| Crystal | Space group | Method | Result |
|---|---|---|---|
| Mg$_{2}$Ir$_{12}$Si$_{7}$ | P$\bar{6}$ | r²SCAN | plasma frequency 1.42 eV; RMS Fermi velocity 2.28 ×10⁵ m/s; figure of merit ρ$_{0λ}$ 60.0 ×10⁻¹⁶ Ω m²; lowest free-carrier plasma energy 0.83 eV; Drude plasma energy (maximum over directions) 2.16 eV; resistivity–mean free path product along the best axis 26.7 ×10⁻¹⁶ Ω m² |
| RhPt$_{5}$ | P4/mmm | r²SCAN | V/N 15 Å³ per atom |